Computed values

With DFT-r2SCAN, we obtain for Sc4TiO8 (space group C2/m, #12) a heat of formation of -3.65 eV per atom.

Calculations on ordered Sc0.5In0.5N (space group Pmm2, #25) with DFT-PBEsol yield a lowest optical-branch frequency at the BZ center (negative for an imaginary mode) of 94.81 cm-1, a mean electronic dielectric constant ε∞ of 9.562, a κl,avg (300 K) of 10.16 W/(m K), an average lattice thermal conductivity of the isotopically pure crystal at room temperature of 10.17 W/(m K) and a long-wavelength refractive index n∞ averaged over polarisation directions of 3.092.

Calculations on AuCu4 (space group I4/m, #87) with DFT-HSE06 (remark: without LO-TO splitting) yield a maximum zone-center phonon frequency (no LO-TO splitting) of 195 cm-1.

With DFT-HSE06, we obtain for CsVSSe2 (space group P-1, #2) a volume of 30.8 Å³/atom.